DFT results

MACE-MPA-0 (machine-learned potential) run on Ti2Si3C5 (Cm), nitrogen dopant on a carbon site (site 1 of 5), 1 of 15 replaced finished: substitution energy E_sub = -2.69 eV
MACE-MPA-0 (machine-learned potential) run on ordered Ge0.5Si2.5N4 (I-4), bismuth dopant on a silicon site (site 2 of 2), 1 of 20 replaced finished: substitution energy E_sub = 5.72 eV
PET-MAD-S 1.6 (machine-learned potential) run on ordered Cd0.5Hg0.5Se (P3m1), aluminum dopant on a cadmium site, 1 of 9 replaced finished: substitution energy E_sub = -0.67 eV
LDA run on Ga4TeSe2S (P3m1), Ge substituting for Ga (site 2 of 4), 1 in 16 (remark: doubtful: it includes the strain energy of another functional's geometry) finished: substitution energy E_sub = 1.59 eV
SevenNet-0 (machine-learned potential) run on TaNbVN3 (P3m1), hafnium dopant on a tantalum site, 1 of 4 replaced finished: substitution energy E_sub = -1.02 eV
PET-MAD-S 1.6 (machine-learned potential) run on ε-W2C, boron dopant on a carbon site (site 1 of 2), 1 of 9 replaced finished: substitution energy E_sub = -0.05 eV
BLYP run on TaNb2C3 (P-3m1), vanadium dopant on a niobium site, 1 of 8 replaced (remark: doubtful: it includes the strain energy of another functional's geometry) finished: substitution energy E_sub = 0.45 eV
r²SCAN run on ordered Sn0.25Si0.75 (R-3m), indium dopant on a tin site, 1 of 8 replaced finished: substitution energy E_sub = 0.28 eV
r2SCAN+D3(BJ)+SOC run on ordered Ta0.5Nb0.5N (Cmc21), hafnium dopant on a tantalum site, 1 of 8 replaced (remark: doubtful: it includes the strain energy of another functional's geometry) finished: substitution energy E_sub = -0.23 eV
PBEsol run on ScCuSTe (Pmm2), zirconium dopant on a scandium site, 1 of 8 replaced finished: substitution energy E_sub = 0.78 eV
MACE-MPA-0 (machine-learned potential) run on PdAu (R-3m), In substituting for Pd, 1 in 16 finished: substitution energy E_sub = -1.33 eV
PBE run on Ti3SnS8, bismuth dopant on a titanium site in a sheet, 1 of 9 replaced finished: substitution energy E_sub = 3.86 eV
PBEsol run on ScZnInO4 (R3m), germanium dopant on an indium site, 1 of 4 replaced (remark: doubtful) finished: substitution energy E_sub = 1.52 eV
r²SCAN run on rutile RuO2, gallium dopant on a ruthenium site, 1 of 8 replaced finished: substitution energy E_sub = -1.42 eV
RPBE run on H-LaBO3 (P21/m), N substituting for O (site 1 of 2), 1 in 18 (remark: doubtful: it includes the strain energy of another functional's geometry) finished: substitution energy E_sub = 4.88 eV
r²SCAN run on CoNi3Al4 (Im-3m), Si substituting for Al, 1 in 16 (remark: doubtful: it includes the strain energy of another functional's geometry) finished: substitution energy E_sub = 0.41 eV
r²SCAN run on InAl2P2As (P3m1), germanium dopant on a phosphorus site (next to 4 Al), 1 of 8 replaced (remark: doubtful: it includes the strain energy of another functional's geometry) finished: substitution energy E_sub = 2.14 eV
PET-OMat-S (machine-learned potential) run on YScInN3 (P3m1), titanium dopant on a scandium site, 1 of 4 replaced finished: substitution energy E_sub = 1.17 eV
PBEsol run on Hf3CN2 (P-3m1), oxygen dopant on a nitrogen site, 1 of 8 replaced finished: substitution energy E_sub = -1.11 eV
PBEsol run on In2GaSb3 (Cm), Se substituting for Sb (next to 2 Ga and 2 In), 1 in 15 (remark: doubtful) finished: substitution energy E_sub = -0.34 eV
r²SCAN run on Mg6AlSn (P-6m2), cadmium dopant on a magnesium site (site 2 of 2), 1 of 18 replaced finished: substitution energy E_sub = 0.11 eV
revPBE run on LiBr (I4/mmm), selenium dopant on a bromine site, 1-in-16 doping, with +2% equibiaxial strain parallel to (001) (remark: doubtful: it includes the strain energy of another functional's geometry) finished: substitution energy E_sub = 2.55 eV
PBE+D3(BJ) run on TaMoS4 (P-6m2), antimony dopant on a molybdenum site, 1 of 4 replaced finished: substitution energy E_sub = 4.54 eV
PBEsol run on LuH2 (I4/mmm), yttrium dopant on a lutetium site, 1-in-8 doping, with -2% equibiaxial strain parallel to (001) finished: substitution energy E_sub = -0.04 eV